Calculations on Rh with PW91+SOC yield a density of electronic states g(E) within roughly 0.2 eV on either side of the Fermi level of 1.274 states/eV per atom and an average electron speed at the Fermi level of 6.076 10⁵ m/s.
Calculations on a two-dimensional crystal of PbSiCSn with PBE (remark: doubtful) yield a work function φ of 4.35 eV.
With PBE+U, we obtain for CaCu3Mn4O12 (space group Im-3) a total magnetic moment per atom of 0.74 μ_B/atom.
With r²SCAN, we obtain for orthorhombic ordered Ba$_{1.5}$Sr$_{0.5}$ZrO$_{4}$ (space group No. 38) (uniaxially strained by -1.5% along [001]) a mean atomic volume of 16.5 Å³ per atom.
Calculations on Pb2TiSnO6 (space group I4mm) with PBE yield a cell parameter a of 5.486 Å, a c lattice constant of 9.904 Å, a ρ of 7.543 g/cc, an average distance from each atom to its closest neighbor of 2.039 Å, a shortest center-to-vertex distance in the O coordination polyhedron of 1.736 Å and a maximum first-shell O–neighbour separation r$_{max}$ of 2.075 Å.
Calculations on orthorhombic Si$_{5}$C$_{3}$Ge$_{2}$ (space group No. 44) with LDA yield a density of electronic states g(E) within roughly 0.2 eV on either side of the Fermi level of 0.134 states/eV per atom.
With PBE, we obtain for Mg2Cd2Zn3O7 (space group R3m) (+2.4% biaxial strain in the (0001) plane) an energy relative to the unstrained structure of 8.378 meV/atom and an average in-plane stress (tensile positive) of 4.201 GPa.
Calculations on FeCoSi4 (space group R-3m) with PBE yield a density of electronic states g(E) within roughly 0.2 eV on either side of the Fermi level of 0.599 states/eV per atom.